Q: What does r2SCAN give for europium gadolinium sulfide (EuGd₃S₄) (Pmmm)?
A: The total magnetic moment per atom is 0.0 μB/atom.